{"formula": "non-crystalline In–Ga–Zn oxide with [In]:[Ga]:[Zn] = 1:1:2", "case": "O atom (neighbours Ga at 1.80 Å (which has 4 O), Ga at 1.87 Å (4 O), In at 2.13 Å (6 O); 2.96 Å from the defect) at an O vacancy holding one H (charge +1; as H on metal; the missing O was bonded to 1 Ga and 3 Zn; nearest metals Zn at 1.8 Å, Zn at 1.8 Å, Zn at 2.2 Å, Ga at 2.7 Å and Zn at 3.3 Å)", "xc": "HSE06 ΔSCF on r2SCAN geometries", "remark": "not checked against measurements; a learned potential made the glass; without the cell's charged background, about 0.2 eV higher per unit of positive charge", "EB(O 1s) − ⟨EB(O 1s, defect-free film)⟩ [eV]": 0.93}
{"formula": "aminated monoclinic HfO₂(001) slab with 3.8 NH₂ and 3.8 OH per nm², both in bridge sites", "case": "O atom (in CHO2; bonded to C, and to 2 Hf of the surface) of reacted HCOOH (split into CHO2 (on Hf) and H (on N)), adsorbed at a surface density of 0.95 × 10¹⁴ per cm²", "xc": "PBEsol ΔSCF on r2SCAN+rVV10 geometries", "remark": "not checked against measurements; the surface is metastable, as it has a lower form; other products may be lower", "O 1s binding energy shift relative to O bonded to C in gas-phase HCOOH [eV]": -1.83}
{"formula": "TiN(111) with a full NH adlayer extending the nitrogen sublattice", "case": "O atom (bonded to Ru, and to Ti of the surface; one of 2 alike) of intact adsorbed RuO4, adsorbed at a surface density of 1.08 × 10¹⁴ per cm²", "xc": "r2SCAN ΔSCF on r2SCAN+rVV10 geometries", "remark": "not checked against measurements; an idealized termination; a bond of the surface opens", "O 1s binding energy shift relative to O bonded to Ru in gas-phase RuO₄ (work function of the adsorbate-free surface added) [eV]": -7.28, "O 1s BE shift, initial-state part (adsorbate-free surface WF added, reference: O bonded to Ru in gas-phase RuO₄) [eV]": -4.48, "O 1s BE shift due to final-state effects, referenced to O bound to Ru in RuO₄ vapor (WF of the adsorbate-free surface added to the BE) [eV]": -2.80}
{"formula": "amorphous Ga-Zn oxide (Ga:Zn = 1:1)", "case": "O atom (neighbours Ga at 1.88 Å (which has 4 O), Zn at 1.91 Å (4 O), Zn at 1.94 Å (4 O), Zn at 2.35 Å (4 O); 2.41 Å from the defect) at interstitial H (charge -1; as H on metal; nearest metals Zn at 1.7 Å, Ga at 1.8 Å, Zn at 2.6 Å, Ga at 2.7 Å and Zn at 2.7 Å)", "xc": "r2SCAN ΔSCF", "remark": "not checked against measurements; a learned potential made the glass; usually not the lowest form at this charge; without the cell's charged background, about 0.2 eV higher per unit of positive charge", "EB(O 1s) − ⟨EB(O 1s, defect-free film)⟩ [eV]": -0.52}
{"formula": "amorphous HfO2 between TiN(001) electrodes", "case": "O atom (bonded to 2 Hf at 1.92 to 2.01 Å with an angle of 130°; 2.6 Å from the defect's centre; 4.2 Å into the amorphous HfO2 from the electrode's outer plane) at F on O's site (2.0 Å into the amorphous HfO2 from the electrode's outer plane) in a stack", "xc": "r2SCAN ΔSCF", "remark": "atoms' shifts narrowly missed their lab check; one small model of the interface; the stack has a lower, rebuilt form", "O 1s BE shift vs. the same atom without the defect [eV]": 0.19}
{"formula": "Ru(0001), with a quarter layer of O in hcp hollows (2×2)", "case": "O atom (bonded to S) of intact adsorbed MeSO3H, coverage 0.99 per nm²", "xc": "PBEsol ΔSCF on r2SCAN+rVV10 geometries", "remark": "not checked against measurements; at best metastable, as a reacted form is lower", "core-level O 1s binding-energy shift (relative to O bonded to S in gaseous MeSO3H, 1.43 Å from its heavy neighbour, after adding the adsorbate-free surface's work function) [eV]": -1.28}
{"formula": "amorphous HfO2 on amorphous SiO2", "case": "O atom (bonded to 2 Si at 1.59 to 1.64 Å with an angle of 124°; 2.7 Å from the defect's centre; 2.2 Å into the amorphous SiO2 from the interface) at an O vacancy with added 2 F (charge 0; 0.5 Å into the amorphous HfO2 from the interface) in a stack", "xc": "r2SCAN ΔSCF on HSE06 geometries", "remark": "atoms' shifts narrowly missed their lab check; one small model of the interface; includes a wider rearrangement of the stack", "O 1s BE shift vs. the same atom without the defect [eV]": 0.62}
{"formula": "HfO₂ (amorphous) on MoS₂ (monolayer)", "case": "O atom (bonded to 3 Hf at 1.97 to 2.23 Å; 3.8 Å from the defect's centre; 4.2 Å into the amorphous HfO2 from the interface) at an O vacancy with added F (charge +1; 1.0 Å into the amorphous HfO2 from the interface) in a stack", "xc": "HSE06 ΔSCF on HSE06+D3(BJ) geometries", "remark": "atoms' shifts narrowly missed their lab check; one small model of the interface", "ΔEB(O 1s) referenced to the average line position inside the a-HfO₂ layer without the defect [eV]": 0.38}
{"formula": "amorphous SiO₂ terminated with 2.1 OSiMe3 and 2.1 OH per nm²", "case": "O atom (in O2; bonded to O, and to C of the surface) of reacted O2 (turned into CH3O2 (with CH3 from the slab, on Si)), adsorbed at a surface density of 0.69 × 10¹⁴ per cm²", "xc": "r2SCAN ΔSCF on r2SCAN+rVV10 geometries", "remark": "not checked against measurements; one small patch, and a learned potential made the glass; the surface is metastable, as it has a lower form; other products may be lower; less sure, as electrons probably drifted into a level that the hole pulls down", "O 1s binding energy shift relative to O bonded to 2 H in gas-phase H₂O [eV]": -1.35, "final-state contribution to the O 1s core-level shift relative to O bonded to 2 H in gas-phase H₂O [eV]": -2.78}
{"formula": "amorphous Hf0.5Zr0.5O2 on amorphous SiO2", "case": "O atom (bonded to 1 Si at 1.61 Å and 1 Zr at 1.94 Å with an angle of 136°; 2.8 Å from the defect's centre; 0.4 Å into the amorphous SiO2 from the interface) at an O vacancy (charge 0; 0.3 Å into the amorphous Hf0.5Zr0.5O2 from the interface) in a stack", "xc": "PBEsol ΔSCF on HSE06 geometries", "remark": "atoms' shifts narrowly missed their lab check; one small model of the interface", "O 1s BE shift vs. the same atom without the defect [eV]": -0.12, "initial-state part of the defect-induced O 1s BE shift (same atom, with vs. without the defect) [eV]": 0.05, "final-state (screening) contribution to the O 1s binding energy shift relative to the same atom in the defect-free structure [eV]": -0.17}
{"formula": "amorphous In-Ga-Zn oxide (In:Ga:Zn = 2:1:3)", "case": "O atom (neighbours Ga at 1.82 Å (which has 4 O), Zn at 1.99 Å (4 O), Zn at 2.04 Å (5 O), Zn at 2.23 Å (5 O)), defect-free, quenched sample 5", "xc": "HSE06 ΔSCF on r2SCAN geometries", "remark": "not checked against measurements; a learned potential made the glass", "EB(O 1s) − ⟨EB(O 1s, defect-free film)⟩ [eV]": 0.31}
{"formula": "amorphous HfO2 on amorphous In2O3", "case": "O atom (bonded to 2 In at 2.11 to 2.16 Å and 2 Hf at 2.20 to 2.25 Å; 2.4 Å from the defect's centre; 0.2 Å into the amorphous In2O3 from the interface) at an O vacancy (charge 0; 1.3 Å into the amorphous In2O3 from the interface) in a stack", "xc": "r2SCAN ΔSCF on HSE06 geometries", "remark": "atoms' shifts narrowly missed their lab check; one small model of the interface", "O 1s BE shift vs. the same atom without the defect [eV]": 0.21}
{"formula": "heterostructure of SiO₂ on 4H-SiC with (112̄0) substrate orientation", "case": "O atom (bonded to 1 H at 0.97 Å and 2 Si at 1.79 to 1.80 Å; bonded to the added H; 0.5 Å into the amorphous SiO2 from the interface) at N on C's site with added H (charge +2; 0.5 Å into the 4H-SiC from the interface) in a stack", "xc": "PBEsol ΔSCF on HSE06 geometries", "remark": "atoms' shifts narrowly missed their lab check; one small model of the interface", "O 1s BE shift vs. the same atom without the defect [eV]": 4.10, "initial-state part of the defect-induced O 1s BE shift (same atom, with vs. without the defect) [eV]": 3.80, "final-state (screening) contribution to the O 1s binding energy shift relative to the same atom in the defect-free structure [eV]": 0.30}
{"formula": "amorphous SiO2 on amorphous InGaZnO4", "case": "O atom (bonded to 1 Zn at 1.98 Å and 2 In at 2.01 to 2.03 Å; 3.0 Å from the defect's centre; 1.0 Å into the amorphous InGaZnO4 from the interface) at an O vacancy (charge 0; 2.2 Å into the amorphous InGaZnO4 from the interface) in a stack", "xc": "r2SCAN ΔSCF on HSE06 geometries", "remark": "atoms' shifts narrowly missed their lab check; one small model of the interface", "ΔEB(O 1s) referenced to the average line position inside the a-InGaZnO₄ layer without the defect [eV]": -0.08}
{"formula": "m-zirconia", "case": "H–C defect pair (Hᵢ–C(O)), charge +3, on the O site with 3 Zr at 2.05 to 2.16 Å, atom: O with 1 C at 1.46 Å and 3 Zr at 2.17 to 2.30 Å, 1.5 Å from the defect", "xc": "HSE06 ΔSCF on r2SCAN geometries", "remark": "such values missed their lab check", "O 1s binding energy shift with respect to the corresponding site in the pristine bulk [eV]": 2.50, "O 1s XPS chemical shift vs. the mean of all oxygen sites in the defect-free crystal [eV]": 2.25}
{"formula": "a-ZrO₂/a-Al₂O₃ stack", "case": "O atom (bonded to 1 H at 1.01 Å, 1 Al at 1.82 Å and 1 Zr at 2.41 Å; bonded to the added H; 1.0 Å into the amorphous Al2O3 from the interface) at interstitial H (charge +1; 1.8 Å into the amorphous Al2O3 from the interface) in a stack", "xc": "r2SCAN ΔSCF on HSE06 geometries", "remark": "atoms' shifts narrowly missed their lab check; one small model of the interface", "O 1s BE shift vs. the same atom without the defect [eV]": 1.58}
{"formula": "non-crystalline In-Zn oxide of metal composition In:Zn = 1:1", "case": "O atom (neighbours Zn at 1.97 Å (which has 4 O), In at 2.07 Å (6 O), Zn at 2.08 Å (4 O), In at 2.31 Å (6 O)), no defects, quench #5", "xc": "HSE06 ΔSCF on r2SCAN geometries", "remark": "not checked against measurements; a learned potential made the glass", "EB(O 1s) − ⟨EB(O 1s, defect-free film)⟩ [eV]": -0.03}
{"formula": "model 2 of the GeO₂/Ge(001) interface", "case": "O atom (bonded to 2 Ge at 1.73 to 1.78 Å with an angle of 125°; 3.7 Å from the defect's centre; 1.7 Å into the amorphous GeO2 from the interface) at a Ge dangling bond (backed by three Ge) (charge -1; 0.3 Å into the amorphous GeO2 from the interface) in a stack", "xc": "r2SCAN ΔSCF on HSE06 geometries", "remark": "atoms' shifts narrowly missed their lab check; one small model of the interface", "O 1s BE shift vs. the same atom without the defect [eV]": -0.56}
{"formula": "amorphous Al2O3 between W(110) electrodes with 6.2 more O per nm²", "case": "O atom (bonded to 1 Al at 1.84 Å and 3 W at 2.10 to 2.21 Å; 3.3 Å from the defect's centre; 1.3 Å outside the electrode's outer plane) at an O vacancy (1.4 Å outside the electrode's outer plane) in a stack", "xc": "LAK ΔSCF on r2SCAN geometries", "remark": "atoms' shifts narrowly missed their lab check; one small model of the interface; the stack has a lower, rebuilt form; the shift's zero is unsure by a few tenths of an eV", "O 1s core-level shift (CLS) referenced to the average binding energy 3 to 5.5 Å from the metal in amorphous Al₂O₃ with the defect absent [eV]": -0.74}
{"formula": "amorphous In-Ga-Zn oxide (In:Ga:Zn = 10:1:1)", "case": "O atom (neighbours In at 2.07 Å (which has 5 O), In at 2.19 Å (5 O), In at 2.29 Å (5 O), In at 2.43 Å (6 O); 3.05 Å from the defect) at an O vacancy with one H 3.1 Å away (charge -1; as H on metal; the missing O was bonded to 4 In; the metals nearest to the vacant site are In at 1.7 Å, In at 1.9 Å, In at 2.2 Å, In at 3.1 Å and In at 3.7 Å)", "xc": "LAK ΔSCF on r2SCAN geometries", "remark": "not checked against measurements; a learned potential made the glass; it may ionize in a larger cell; metals trap two of the electrons, and in HSE06 such forms are almost never as stable as charge +1; without the cell's charged background, about 0.2 eV higher per unit of positive charge", "EB(O 1s) − ⟨EB(O 1s, defect-free film)⟩ [eV]": 0.13}
{"formula": "HfO2/SiO2 on Si0.75Ge0.25(001) strained to Si", "case": "O atom (bonded to 1 Si at 1.62 Å and 1 Al at 1.70 Å with an angle of 139°; bonded to the added Al; at the Si0.75Ge0.25/SiO2 interface at the channel's upper face) at a Si dangling bond (backed by one Ge, one O and one Si) with Al in place of the Si (charge 0; 0.7 Å into the Si0.75Ge0.25 from the Si0.75Ge0.25/SiO2 interface at the channel's upper face) in a stack", "xc": "r2SCAN ΔSCF on HSE06 geometries", "remark": "atoms' shifts narrowly missed their lab check; one small model of the interface; the alloy is an ordered stand-in", "O 1s core-electron binding energy (CEBE) minus its mean inside the amorphous SiO₂ on the channel's top face without the defect [eV]": -1.64}
{"formula": "heterostructure of Al₂O₃ on 4H-SiC with (0001) substrate orientation", "case": "O atom (bonded to 4 Al at 1.84 to 2.20 Å; 4.3 Å from the defect's centre; 3.1 Å into the amorphous Al2O3 from the interface at the Si face (0001) of 4H-SiC) at an O vacancy (charge +2; 5.3 Å into the amorphous Al2O3 from the interface at the C face (000-1) of 4H-SiC) in a stack", "xc": "PBEsol ΔSCF on HSE06 geometries", "remark": "atoms' shifts narrowly missed their lab check; one small model of the interface; includes a wider rearrangement of the stack; not converged with the cell's size", "ΔEB(O 1s) referenced to the average line position inside the a-Al₂O₃ layer without the defect [eV]": 0.26, "initial-state part of ΔEB(O 1s) w.r.t. the mean EB of interior sites in amorphous Al₂O₃ with the defect absent [eV]": 0.60}